Zr3La4O12 (No. 148), neutral O vacancy (3-fold site), 38-atom host supercell, chemical potentials taken from the elemental phases
functional: DFT-PBEsol
energy of formation: 6.27 eV

Zn6HfSc5, (010)-oriented slab, slab thickness ca. 14 Å, Miller indices {110} in the underlying cubic lattice, Y substitution at the outermost Sc positions
functional: DFT-PBEsol
work function: 3.22 eV

PdCaBN (No. 129)
functional: PET-MAD-S 1.6 (machine-learned potential)
remark: without LO-TO splitting
highest-frequency Γ mode without LO–TO splitting: 1370 cm⁻¹

IrFe2(001) (No. 63), slab thickness = 8.0 Å
functional: hybrid DFT (HSE06)
remark: not the ground state
magnetic moment: 2.34 μ_B/atom

Y2FrF7 (No. 65), neutral interstitial Y, supercell size: 30 atoms
functional: hybrid DFT (HSE06)
calculated width of the largest electronic gap close to E_F: 6.634 eV
calculated HOMO-LUMO energy gap ΔE_HL: 0.682 eV
total spin magnetic moment of the cell: 1 μ_B
highest spin magnetic moment among all atomic sites: 0.209 μ_B

MoSi2-type PdTi2 (No. 139), Hf dopant on a Ti site, 1/18 substitution
functional: hybrid DFT (HSE06)
energy of substitution: 0.11 eV

BaO2 (No. 62)
functional: DFT-PBEsol
remark: doubtful
E_form: -1.97 eV/atom
observed: BaO2 (I4/mmm): formation enthalpy -152.4 kcal/mol (291 K)

AgPdF4 (No. 14)
functional: hybrid DFT (HSE06)
remark: doubtful: a missing or small moment may come from starting with too little spin, or none
DOS near E_F (about ±0.4 eV): 0.168 states/eV per atom